Simulation summary

Compound; Space group; Case; Method; E_vac − E_VBM [eV]
La3InTe6; Cmc21; (110) surface, ending in Te over LaTe, from the bulk band edges; r2SCAN+rVV10; 5.17
rhombohedral aluminium trifluoride; -; (10-10)-oriented surface, top layer F, then AlF, from the bulk band edges; DFT-r2SCAN; 11.93
CuInSiTe4; I-4; (110) surface, ending in CuInTe2 over Te, from the bulk band edges; DFT-HSE06; 5.88
monoclinic dialuminum triselenide; Cc; (010)-oriented surface, top layer AlSe3, then Al, from the bulk band edges; DFT-HSE06; 6.84
anglesite (plumbous sulfate); Pnma; (001)-oriented surface, top layer 2 O, then S, from the bulk band edges; DFT-r2SCAN; 7.46
monoclinic La2Ti2SiO9; C2/m; (100)-oriented surface, top layer O, then La, from the bulk band edges; DFT-r2SCAN; 6.53
Rb2CdCl4; I4/mmm; (101) surface, ending in half a plane of Cl over Rb, from the bulk band edges; DFT-HSE06; 7.10
brannerite-type zinc metavanadate; -; (100)-oriented surface, top layer a half layer of Zn, then O, from the bulk band edges; DFT-r2SCAN; 7.67